First-principles data

Crystal, Symmetry, Method, Result
tetragonal Ca4AsSe2Cl, "I4/mmm, No. 139", r²SCAN, elastic tensor component C33 80.01 GPa; elastic tensor component C44 26.04 GPa; Poisson's ratio (Hill) 0.218; longitudinal wave velocity of the polycrystalline aggregate 5.099 km/s; transverse acoustic velocity vT in polycrystalline form 3.060 km/s; Debye characteristic temperature from elastic data 339.6 K
tetragonal Ti-W compound TiW4, "I4/m, No. 87", PET-MAD-S 1.6 (machine-learned potential), heat of formation -0.10 eV per atom